First-principles data

initially clean W(110) with 14.2 H atoms added per nm², recoil ejection of WH from the surface, outward-normal kick to the whole WH group incl. shared ligands, 10 W-W, 2 W-H and 2 H-W bonds to the surface, W 1.10 Å below the highest atom, 0.85 nm² cell, 0 K, single trajectory at 11.74 eV recoil, departing fragment = kicked atoms plus ligands still attached, minus any that broke away by r2SCAN molecular dynamics => magnetic moment within the departing fragment's atomic spheres (at 164.26 fs) 4.42 μB, magnetic moment within the departing fragment's atomic spheres (at 211.7 fs) 4.50 μB, magnetic moment within the departing fragment's atomic spheres (at 263.62 fs) 4.54 μB
reconstructed F-terminated amorphous Al2O3, recoil ejection of AlF from the surface, E_kick = 20.1 eV away from the surface along its normal, on AlF as a whole incl. bridging ligands, single run, 3 Al-O and 1 F-Al anchoring bonds, Al 2.74 Å below the topmost atom, 1.11 nm² cell, 0 K, fragment tracked as kicked atoms with attached ligands, dissociated ones removed by r2SCAN molecular dynamics (remark: a learned potential made the glass) => magnetic moment within the departing fragment's atomic spheres (at 57.46 fs) 0.00 μB, magnetic moment within the departing fragment's atomic spheres (at 72.03 fs) 0.00 μB, magnetic moment within the departing fragment's atomic spheres (at 97.56 fs) 0.00 μB, magnetic moment within the departing fragment's atomic spheres (at 132.38 fs) 0.00 μB
restructured form of amorphous InGaZnO4 with OH, subsequently with OH swapped for Cl at 3.4/nm², recoil ejection of Zn from the surface, kick along the outward normal to the Zn atom, which has 3 Zn-O and 1 Zn-Cl bonds to the surface and lies 1.79 Å below the highest atom, 1.16 nm² cell at 0 K, one trajectory after a recoil of 14.59 eV, the departing fragment being the kicked atoms with any ligands that hung on them, less any that have broken away by r2SCAN molecular dynamics (remark: a learned potential made the glass) => magnetic moment within the departing fragment's atomic spheres (at 66.41 fs) 0.17 μB, magnetic moment within the departing fragment's atomic spheres (at 81.41 fs) 0.27 μB, magnetic moment within the departing fragment's atomic spheres (at 96.41 fs) 0.32 μB, magnetic moment within the departing fragment's atomic spheres (at 114.41 fs) 0.30 μB, magnetic moment within the departing fragment's atomic spheres (at 135.41 fs) 0.27 μB, magnetic moment within the departing fragment's atomic spheres (at 165.41 fs) 0.33 μB